Hf0.25Zr0.75O2 in the tetragonal P42/nmc structure with Sr replacing 3.12% of the cations, charge-balanced by vacancies on 1.56% of the O sites, zero pressure, one Zr24Hf7SrO63 SQS by r2SCAN+rVV10 (remark: not checked against measurements) => calculated band gap (counting any defect levels) 4.49 eV
the reaction SiClI3* → SiI3* + Cl* on Si-terminated hexagonal MoSi2(10-11) by harmonic transition-state theory on rev-vdW-DF2 (remark: this method missed its lab check on barriers; the surface itself rearranges; an adsorbate has partly split) => log10 of the backward rate constant in s⁻¹ (300 °C, per site at unit coverages) -6.9
amorphous In-Ga-Zn oxide (In:Ga:Zn = 2:1:3), In atom (neighbours O at 2.15, 2.18, 2.20 and 2.21 Å; H at 1.74 Å; nearest metal Zn at 3.00 Å; 1.74 Å from the defect) at an O vacancy holding two H (charge 0; as two H on metals; the missing O was bonded to 4 In; nearest metals In at 2.2 Å, In at 2.3 Å, In at 2.4 Å, In at 2.8 Å and Zn at 3.0 Å) by HSE06 ΔSCF on r2SCAN geometries (remark: not checked against measurements; a learned potential made the glass) => core-level In 3d binding-energy shift (relative to its element's mean in the defect-free film) -0.03 eV
Al0.25Ga0.75N/Si3N4 heterostructure formed on the polar surfaces of Al0.25Ga0.75N, N atom (bonded to 2 Si at 1.74 to 1.75 Å and 1 Ga at 1.96 Å; 0.0 Å from the defect's centre; 1.3 Å into the amorphous Si3N4 from the interface at the metal face (0001) of Al0.25Ga0.75N) at an N dangling bond (backed by two Si and one Ga) (charge 0; spin moment 1 μB; 1.3 Å into the amorphous Si3N4 from the interface at the metal face (0001) of Al0.25Ga0.75N) in a stack by HSE06 (remark: one small model of the interface; the carrier is trapped on other atoms nearby) => intrinsic-atomic-orbital (IAO) charge of N (ground state) -1.00 e
amorphous ZrO2/amorphous Al2O3 heterostructure, Zr atom (bonded to 7 O at 1.99 to 2.35 Å; 2.0 Å from the defect's centre; 2.4 Å into the amorphous ZrO2 from the interface) at an O vacancy (charge +2; 4.2 Å into the amorphous ZrO2 from the interface) in a stack by PBEsol ΔSCF on HSE06 geometries (remark: atoms' shifts narrowly missed their lab check; one small model of the interface; includes a wider rearrangement of the stack; atoms move off their sites) => core-level Zr 3d binding-energy shift (relative to the same atom without the defect) 0.18 eV, initial-state part of the Zr 3d shift (relative to the same atom without the defect) 0.18 eV, final-state (screening) part of the Zr 3d shift (relative to the same atom without the defect) 0.00 eV
amorphous mixed oxide of indium, gallium and zinc in the atomic proportions 3:2:1, O atom (bonded to 1 In, 1 Ga and 2 Zn; 2.87 Å from the defect) at an O vacancy holding one H (charge +1; as H on metal; the missing O was bonded to 1 In, 1 Ga and 2 Zn; nearest metals Ga at 1.9 Å, Zn at 2.3 Å, In at 2.5 Å, Zn at 2.6 Å and Ga at 3.2 Å) by r²SCAN (remark: not checked against measurements; a learned potential made the glass; includes a lasting rearrangement of the glass; without the cell's charged background, about 0.2 eV higher per unit of positive charge; with the core hole its sign may differ) => initial-state O 1s binding-energy shift (relative to its element's mean in the defect-free film) -0.34 eV, initial-state O 1s binding-energy shift (relative to the same atom without the defect) 0.22 eV
bare (10-10) surface of GaN, ordered monolayer of the thiol C11H25NS (R-SH → RS* + H*, R = 11-aminoundecyl, H* on a surface anion), 2.43 molecules per square nanometre, with 2 in the computational cell by rev-vdW-DF2 (remark: not checked against measurements) => reaction energy per molecule (from the uncoated surface and the gas, negative if favourable) -3.57 eV, reaction energy per area (from the uncoated surface and the gas, negative if favourable) -8.7 eV/nm²
isolated Cu adatom on a 1T-PtS2 monolayer by HSE06+D3(BJ)//r2SCAN+rVV10 (remark: the same calculation in r2SCAN+rVV10 missed its lab check on metal adatoms) => adsorption energy from the free atom (negative if bound) -1.781 eV